Simulation summary

Within one-shot HSE06 on r²SCAN+rVV10 orbitals and geometries, a free-standing (-111) film of 6 cation layers cut from monoclinic (P21/c) HfO2 (2×1 cell, bare, doped with 1 Si for Hf per 87 Å² cell, dopants in the second cation layer) (remark: the same calculation in r2SCAN+rVV10 missed its lab check) is found to have an E$_{seg}$ (vs. middle of the slab, negative = favorable) of -0.022 eV per Si.
Within r²SCAN+rVV10, a freestanding (100)-oriented Hf$_{0.5}$Zr$_{0.5}$O$_{2}$ thin film 6 cation layers thick, cut from the ferroelectric orthorhombic Pca2_1 phase (polar axis c, Hf and Zr in alternate planes, 1×2 cell, bare, doped with 1 Si for Hf per 51 Å² cell, dopants in the second cation layer at the face with the lower vacuum level before doping) (remark: this method missed its lab check; the doped film is only metastable; includes the doped film's leaving its phase with the dopants in the middle) is found to have an E$_{seg}$ (vs. middle of the slab, negative = favorable) of 0.097 eV per Si.
a freestanding (100)-oriented ZrO$_{2}$ thin film 6 cation layers thick, cut from the ferroelectric orthorhombic Pca2_1 phase (polar axis c, 1×2 cell, bare, doped with 1 Si for Zr per 51 Å² cell, dopants in the second cation layer) was studied in PBEsol on r²SCAN+rVV10 geometries (remark: the same calculation in r2SCAN+rVV10 missed its lab check; includes the doped film's leaving its phase; includes the doped film's leaving its phase with the dopants in the middle), where its E$_{seg}$ (vs. middle of the slab, negative = favorable) equals 0.007 eV per Si.